DFT results

- RbInO2 (space group No. 122), (101) slab: r2SCAN+rVV10 ionization potential 3.6 eV
- InSbO4 (space group No. 13), no spin: r2SCAN density 6.89 g/cm³, cohesive energy 4.43 eV/atom [observed: InSbO4 (tetragonal, P42/mnm): density = 6.89 g/cm³ (calculated from lattice parameters)]
- Fe2GaO4 (space group No. 91), element: Fe: PBEsol+U+V (U and V by linear response) largest moment of an atom by PBEsol+U+V 3.70 μB
- InAl3As4 (space group P-43m): r2SCAN shear modulus 40 GPa, Young's modulus 101 GPa
- Bi2SnSe4 (space group No. 166): r2SCAN+rVV10 formation energy -0.4 eV/atom
- Cu2Ge2O5 (space group No. 9): r2SCAN density 4.13 g/cm³, energy above competing phases 130 meV/atom, cohesive energy 4.56 eV/atom
- Y2Ni2O5 (space group No. 4): r2SCAN+U density 5.57 g/cm³, energy above competing phases 229 meV/atom
- hexagonal WC (space group P-6m2): r2SCAN shear modulus 297 GPa, Young's modulus 715 GPa [observed: shear modulus = 282 GPa (hexagonal), Young's modulus = 696 GPa (simple hexagonal)]